Calculated properties

[DFT-r2SCAN] cubic Ca6ZrSe8 (space group Fm-3m, No. 225), -2.4% biaxial strain in the (111) plane: energy relative to the unstrained structure = 9.173 meV per atom, mean in-plane stress σ_∥ (positive = tensile) = -2.321 GPa
[DFT-HSE06] monoclinic Ba4Hg2BiAsSb2 (space group Pm, No. 6) (remark: doubtful: the cell and its end members may not have kept one structure): mixing energy relative to Ba2HgAsSb and Ba2HgBiSb in the P21/m structure = 26.45 meV per atom
[PET-MAD-S 1.6 (machine-learned potential)] SrGeBr (space group R-3m): elastic stiffness coefficient c44 = 6.76 GPa, ν_VRH = 0.257, polycrystalline P-wave velocity = 2.801 km/s, speed of sound (shear waves, polycrystal) = 1.601 km/s, Debye temperature from elastic constants = 168.8 K
[DFT-r2SCAN] IrNi2InB (space group P4/mmm): lattice parameter a = 3.947 Å, cell parameter along the c axis = 4.050 Å, density ρ = 11.45 g/cm^3, mean distance to the closest neighbouring atom = 2.147 Å, average bond length from B to its 6 closest atoms = 1.991 Å
[DFT-r2SCAN] cubic manganese hexafluorozirconate, +1% biaxial strain in the (001) plane: highest spin moment of any atom = 4.436 Bohr magnetons, energy relative to the unstrained structure = 2.020 meV per atom, mean in-plane stress σ_∥ (positive = tensile) = 1.796 GPa
[DFT-HSE06] tetragonal Ba2YO3F (space group P4/nmm, No. 129): calculated min. direct gap = 4.941 eV, hole conductivity effective mass (directional harmonic mean) = 1.141 m_0
[DFT-PBEsol] rhombohedral Ga3B2P5 (space group R3m, No. 160) (remark: doubtful): total (electronic + ionic) dielectric constant = 11.6
[DFT-HSE06] cubic Be3ZnSe4 (space group P-43m, No. 215), at 7.5 GPa: lattice parameter a = 5.144 Å, density ρ = 4.981 g/cm^3, mean distance to the closest neighbouring atom = 2.210 Å, smallest first-neighbour distance of selenium = 2.191 Å, longest Se–neighbour distance in the first coordination sphere = 2.347 Å, relative change in volume ΔV/V_0 = -8.045 %
[DFT-PBEsol] Ti2Si3 (space group Fdd2): DOS within ~0.2 eV of E_F = 0.588 states/eV per atom, G_VRH = 66.47 GPa, Young's modulus E in the Hill approximation = 173.6 GPa, ν_VRH = 0.306, polycrystalline P-wave velocity = 7.436 km/s, speed of sound (shear waves, polycrystal) = 3.930 km/s
[DFT-r2SCAN] orthorhombic Ti3VCN3 (space group Pmm2, No. 25): formation enthalpy = -1.58 eV atom⁻¹
[DFT-r2SCAN] tetragonal LiAgSO4 (space group I-4, No. 82) (remark: doubtful): hole conductivity effective mass (directional harmonic mean) = 7.957 m_0
[DFT-r2SCAN] monoclinic Fe2CoNi3 (space group P2/m, No. 10): DOS within ~0.2 eV of E_F = 0.555 states/eV per atom, spin polarization around the Fermi energy = -51.80 %, highest spin moment of any atom = 3.020 Bohr magnetons